With DFT-PBEsol, we obtain for hexagonal yttrium titanium nitride (YTi₃N₄) (space group P6₃/mmc) a density of states within about 0.4 eV of the Fermi level of 0.365 states/eV per atom, a shear modulus (Hill average) of 175.2 GPa, a Young's modulus (Hill average) of 428.5 GPa, an elastic constant C11 of 472.5 GPa, an elastic constant C12 of 131.7 GPa and an elastic constant C13 of 156.1 GPa.
Calculations on rhombohedral Ir₄P₄Se₃S (space group R3) with SCAN yield a hole mass (harmonic mean over directions) of 0.493 m_e.
Calculations on MgHg2Te3 (space group Cc) with DFT-PBEsol (remark: doubtful: the gap is so narrow that the bands may be inverted) yield a mean electron mass of 0.03 m_e.
Calculations on cubic potassium vanadium nitride (KVN₂) (space group Fd3̄m) with DFT-PBEsol yield a calculated smallest direct gap of 0.598 eV.